Simulation summary

Rh3In (Pmmn)
functional: optB88-vdW
remark: doubtful: it includes the strain energy of another functional's geometry
enthalpy of formation: -0.08 eV atom⁻¹

SrMgAg, (100)-oriented film, with a thickness of about 8 Å, orientation given in the ordered crystal's own axes
functional: DFT-r2SCAN
remark: doubtful
mean density of states in a window of roughly ±0.2 eV centred on E$_F$: 0.612 states/eV per atom

ScAgZnAl (F-43m), (110) surface, 6.8 Å film
functional: DFT-HSE06
remark: doubtful: it includes the strain energy of another functional's geometry
surface energy per unit area: 1.20 J/m2

In$_5$P$_4$Sb (Cm)
functional: SevenNet-0 (machine-learned potential)
enthalpy of formation: -0.17 eV atom⁻¹

TiCu$_2$Ag$_2$Al (Amm2)
functional: OFR2
remark: doubtful: it includes the strain energy of another functional's geometry
ΔE$_{mix}$ vs. Cmmm TiCu$_4$Al and Cmmm TiAg$_4$Al: 36.28 meV atom⁻¹

Mn$_2$Fe$_2$Co (R$\bar{3}$m)
functional: vdW-DF3-opt1
mean atomic volume: 10.1 Å^3/atom

δ′-dititanium nitride (I4$_1$/amd), Y substitutional on Ti, sublattice concentration 1/20
functional: PET-MAD-S 1.6 (machine-learned potential)
substitution energy: 1.72 eV

Sc$_6$Ge$_2$PS$_3$ (C2/m)
functional: DFT-r2SCAN
mean density of states in a window of roughly ±0.4 eV centred on E$_F$: 0.231 states/eV per atom

TaPt$_9$Ga$_2$ (P4/mmm), neutral vacant Pt site (site 1 of 4), simulation box of 24 atoms
functional: v2-sregTM
mean density of states in a window of roughly ±0.4 eV centred on E$_F$: 0.431 states/eV per atom

TiMo$_6$ (Fmmm), (100) surface plane, 7.8-Å-thick slab
functional: DFT-r2SCAN
average nearest-neighbour interatomic distance: 2.560 angstrom
film thickness (nucleus to nucleus): 6.223 angstrom
shortest interatomic distance: 2.442 angstrom

Ru$_3$NiAl$_4$ (I4/mmm), Pt substitutional on Ni, sublattice concentration 1/4
functional: optPBE-vdW
mean density of states in a window of roughly ±0.4 eV centred on E$_F$: 0.442 states/eV per atom

Pt$_3$Cu$_5$ (R$\bar{3}$m), neutral antisite Pt on the Cu sublattice (site 2 of 3), 32-site supercell, μ_Cu at the Cu-rich limit
functional: DFT-PBEsol
defect formation enthalpy ΔH$_f$: 0.01 eV

Pd$_2$AgCu$_9$Sn$_4$ (Pm), Au substitutional on Cu (site 3 of 9), sublattice concentration 1/18
functional: DFT-HSE06
mean density of states in a window of roughly ±0.4 eV centred on E$_F$: 0.240 states/eV per atom

V6WGe (Amm2), neutral Ge-on-V antisite (site 3 of 4), 32-atom cell
functional: DFT-PBEsol
mean density of states in a window of roughly ±0.4 eV centred on E$_F$: 0.972 states/eV per atom

Sr3NiAl3Ge2 (P31m), neutral Al vacancy, 27-atom cell, from the pure elements
functional: MACE-MPA-0 (machine-learned potential)
defect formation enthalpy ΔH$_f$: 0.93 eV

MgPb$_3$Se$_2$Te$_2$ (R3m)
functional: DFT-HSE06
theoretical largest energy gap near the Fermi level: 0.946 eV
theoretical HOMO-LUMO energy gap ΔE$_{HL}$: 0.946 eV